First-principles data

According to LAK on r2SCAN geometries, an O atom (bonded to 1 In, 1 Ga and 2 Zn; 2.98 Å from the defect) at an O vacancy holding one H (charge +1; as H on metal; the missing O was bonded to 1 In, 1 Ga and 1 Zn; nearest metals Zn at 1.9 Å, In at 2.2 Å, Zn at 2.7 Å, Ga at 2.9 Å and In at 3.2 Å) in amorphous InGaZnO4 with a low mass density of 5.24 g cm⁻³ (remark: such values missed their lab check; a learned potential made the glass) has a quadrupole coupling C_Q of ¹⁷O of -1.52 MHz. According to r2SCAN, an O atom (bonded to 1 In, 1 Ga and 1 Zn; 3.32 Å from the defect) at interstitial H (charge -1; as H on metal; nearest metals Ga at 1.6 Å, Zn at 2.6 Å, Zn at 2.9 Å, Zn at 3.0 Å and Zn at 3.0 Å) in amorphous InGaZnO_x (In/Ga/Zn molar ratio 1/1/4) (remark: such values missed their lab check; a learned potential made the glass; usually not the lowest form at this charge) has a quadrupole coupling C_Q of ¹⁷O of 5.30 MHz and a field-gradient asymmetry η of 0.42. At the LAK on r2SCAN geometries level, an O atom (bonded to 3 In and 1 Zn; 3.30 Å from the defect) at an O vacancy holding one H (charge +1; as H on metal; the missing O was bonded to 2 In and 2 Ga; nearest metals Ga at 1.8 Å, Ga at 2.0 Å, In at 2.3 Å, In at 2.4 Å and Ga at 3.4 Å) in amorphous InGaZnO_x (In/Ga/Zn molar ratio 4/1/1) (remark: such values missed their lab check; a learned potential made the glass) shows a quadrupole coupling C_Q of ¹⁷O of -2.08 MHz. At the r2SCAN level, an O atom (bonded to 2 In, 1 Ga and 1 Zn at 1.95 to 2.33 Å) in amorphous InGaZnO_x (In/Ga/Zn molar ratio 10/1/1) (defect-free, melt-quenched sample 2) (remark: such values missed their lab check; a learned potential made the glass) shows a quadrupole coupling C_Q of ¹⁷O of 2.77 MHz and a field-gradient asymmetry η of 0.45. At the r2SCAN with semicore states level, an O atom (bonded to 4 In at 2.03 to 2.21 Å) in glassy In2O3 (defect-free, melt-quenched sample 1) (remark: such values missed their lab check; a learned potential made the glass) shows a quadrupole coupling C_Q of ¹⁷O of -2.51 MHz. According to LAK on r2SCAN geometries, an O atom (bonded to 1 In and 2 Ga; 3.92 Å from the defect) at an O vacancy (charge +2; the missing O was bonded to 3 Ga; nearest metals Ga at 2.0 Å, Ga at 2.1 Å, Ga at 2.2 Å, Ga at 2.9 Å and Ga at 3.5 Å) in amorphous InGaZnO_x (In/Ga/Zn molar ratio 1/4/1) (remark: such values missed their lab check; a learned potential made the glass; includes a lasting rearrangement of the glass) has a quadrupole coupling C_Q of ¹⁷O of 4.53 MHz. According to HSE06 on r2SCAN geometries, an O atom (bonded to 2 In, 1 Ga and 1 Zn at 1.83 to 2.47 Å) in amorphous In-Ga-Zn oxide (In:Ga:Zn = 2:2:1) (defect-free, quenched sample 8) (remark: such values missed their lab check; a learned potential made the glass) has a quadrupole coupling C_Q of ¹⁷O of 4.27 MHz. At the r2SCAN level, an O atom (bonded to 1 In and 3 Zn; 2.65 Å from the defect) at interstitial H (charge +1; as a hydroxyl; nearest metals Zn at 2.3 Å, Zn at 2.3 Å, Zn at 2.5 Å, Zn at 2.5 Å and In at 2.6 Å) in amorphous In-Zn oxide (In:Zn = 1:3) (remark: such values missed their lab check; a learned potential made the glass) shows a quadrupole coupling C_Q of ¹⁷O of 3.01 MHz and a field-gradient asymmetry η of 0.65. At the LAK on r2SCAN geometries level, an O atom (neighbours Zn at 1.90 Å (which has 4 O), Zn at 1.96 Å (4 O), In at 2.15 Å (5 O), In at 2.51 Å (6 O); 2.7 Å from the defect) at an O vacancy holding one H (charge +1; as H on metal; the missing O was bonded to 3 In and 1 Zn; nearest metals In at 1.9 Å, In at 2.5 Å, Zn at 2.6 Å, In at 2.7 Å and In at 3.3 Å) in amorphous InGaZnO_x (In/Ga/Zn molar ratio 2/1/1) (remark: such values missed their lab check; a learned potential made the glass; includes a lasting rearrangement of the glass) shows a quadrupole coupling C_Q of ¹⁷O of -1.22 MHz and a field-gradient asymmetry η of 0.48. According to HSE06 on r2SCAN geometries, an O atom (bonded to 2 Ga and 2 Zn at 1.86 to 2.33 Å) in amorphous Ga-Zn-O with Ga:Zn = 2:1 (defect-free, melt-quenched sample 1) (remark: such values missed their lab check; a learned potential made the glass) has a quadrupole coupling C_Q of ¹⁷O of -4.12 MHz. At the r2SCAN level, an O atom (bonded to 2 In and 1 Ga; 3.82 Å from the defect) at an O vacancy holding one H (charge +1; as H on metal; the missing O was bonded to 4 In; nearest metals In at 2.0 Å, In at 2.4 Å, In at 2.5 Å, In at 2.6 Å and In at 3.2 Å) in amorphous In-Ga oxide (In:Ga = 3:1) (remark: such values missed their lab check; a learned potential made the glass) shows a quadrupole coupling C_Q of ¹⁷O of 3.18 MHz and a field-gradient asymmetry η of 0.52. At the HSE06 on r2SCAN geometries level, an O atom (bonded to 3 Ga; 3.38 Å from the defect) at an O vacancy (charge +2; the missing O was bonded to 2 Ga and 1 Zn; nearest metals Ga at 2.0 Å, Zn at 2.4 Å, Ga at 2.9 Å, Ga at 3.0 Å and Ga at 3.1 Å) in amorphous Ga-Zn-O with Ga:Zn = 5:1 (remark: such values missed their lab check; a learned potential made the glass; includes a lasting rearrangement of the glass) shows a quadrupole coupling C_Q of ¹⁷O of 5.63 MHz. At the LAK on r2SCAN geometries level, an O atom (bonded to 2 In and 2 Ga; 3.94 Å from the defect) at interstitial H (charge -1; as H on metal; nearest metals Ga at 1.6 Å, Ga at 2.4 Å, In at 2.4 Å, Zn at 2.5 Å and Zn at 3.2 Å) in amorphous InGaZnO_x (In/Ga/Zn molar ratio 1/1/2) (remark: such values missed their lab check; a learned potential made the glass; usually not the lowest form at this charge) shows a quadrupole coupling C_Q of ¹⁷O of 1.38 MHz. At the LAK on r2SCAN geometries level, an O atom (bonded to 1 In and 2 Ga; 2.67 Å from the defect) at an O vacancy holding one H (charge -1; as H on metal; the missing O was bonded to 2 In and 1 Ga; nearest metals Ga at 1.8 Å, In at 2.2 Å, In at 2.2 Å, Ga at 3.4 Å and In at 3.5 Å) in amorphous InGaZnO_x (In/Ga/Zn molar ratio 2/3/1) (remark: such values missed their lab check; a learned potential made the glass; it may ionize in a larger cell; metals trap two of the electrons, and in HSE06 such forms are almost never as stable as charge +1; includes a lasting rearrangement of the glass) shows a quadrupole coupling C_Q of ¹⁷O of 2.98 MHz.